Computed values

AlPS4 (C2/m), 2D form, 3-layer-thick film
functional: HSE06+D3
cleavage energy Ecl: 0.22 J/m2

Hf2SiAsTe2 (P-4m2), 2D form, 1-layer
functional: DFT (LDA)
cleavage energy Ecl: 0.25 J/m2

ScTaO4 (P2/m), sheet, 2 layers
functional: rVV10
cleavage energy Ecl: 0.35 J/m2

InSnSe3 (P-31m), sheet, 1 layer
functional: HSE06+D3
cleavage energy Ecl: 0.18 J/m2